{"formula": "wurtzite AlN", "sg": "P63mc", "case": "Ga on Al's site next to a vacancy of N, charge 0, spin 1/2, about C1 symmetry, nucleus: N with 3 Al at 1.86 to 1.88 Å and 1 Ga at 1.97 Å, 1.97 Å from the atom with the most spin", "xc": "r2SCAN on HSE06 geometries", "e²Qq/h (¹⁴N) [MHz]": 1.07, "Voronoi spin population of the atom [electrons]": 0.051}
{"formula": "gallium mononitride", "case": "Fe_Ga–Ge_Ga center, charge +1, spin 5/2, about Cs symmetry, nucleus: N with 3 Ga at 1.94 to 1.95 Å and 1 Fe at 1.95 Å, 1.95 Å from the atom with the most spin, mean of 2 alike", "xc": "r2SCAN on HSE06 geometries", "e²Qq/h (¹⁴N) [MHz]": -0.74, "Voronoi spin population of the atom [electrons]": 0.195}
{"formula": "wurtzite ZnO", "sg": "P63mc", "case": "In on Zn's site next to N on O's site, charge +1, spin 1/2, about C1 symmetry, nucleus: N with 3 Zn at 1.98 to 2.12 Å and 1 In at 2.07 Å, part of the defect and with the most spin", "xc": "r2SCAN on HSE06 geometries", "e²Qq/h (¹⁴N) [MHz]": 4.29, "Voronoi spin population of the atom [electrons]": 0.590}
{"formula": "h-boron nitride", "sg": "P63/mmc, #194", "case": "O_N–O_N center, at the measured lattice, charge +1, spin 1/2, about Cs symmetry, nucleus: N with 3 B at 1.45 Å, 3.88 Å from the atom with the most spin, mean of 2 alike", "xc": "r2SCAN on HSE06 geometries", "e²Qq/h (¹⁴N) [MHz]": -0.06, "Voronoi spin population of the atom [electrons]": 0.003}
{"formula": "baddeleyite-type hafnium(IV) oxide", "case": "N_O–Sc_Hf center, charge +1, spin 1/2, on the O site with 3 Hf at a mean 2.08 Å, about C1 symmetry, nucleus: N with 1 O at 1.39 Å, 1 Sc at 2.13 Å and 1 Hf at 2.22 Å, part of the defect and with the most spin", "xc": "r2SCAN on HSE06 geometries", "e²Qq/h (¹⁴N) [MHz]": -7.29, "Voronoi spin population of the atom [electrons]": 0.777}
{"formula": "β-trisilicon tetranitride", "case": "C_N–Si_N center, charge -1, spin 1/2, on the N site with 3 Si at a mean 1.73 Å and the N site with 3 Si at a mean 1.73 Å, about C1 symmetry, nucleus: N with 3 Si at 1.71 to 1.75 Å, 1.75 Å from the atom with the most spin", "xc": "r2SCAN on HSE06 geometries", "remark": "this charge is never the stable one", "e²Qq/h (¹⁴N) [MHz]": -1.94, "Voronoi spin population of the atom [electrons]": 0.055}
{"formula": "ordered Hf0.5Zr0.5O2", "sg": "Pc, #7", "case": "N_O–Sc_Hf center, polar orthorhombic phase, Hf and Zr in alternate (001) planes, charge +1, spin 1/2, on the O site with 2 Hf and 1 Zr at a mean 2.11 Å, about C1 symmetry, nucleus: N with 1 O at 1.39 Å, 1 Sc at 2.08 Å and 1 Zr at 2.21 Å, part of the defect and with the most spin", "xc": "r2SCAN on HSE06 geometries", "e²Qq/h (¹⁴N) [MHz]": -7.22, "Voronoi spin population of the atom [electrons]": 0.762}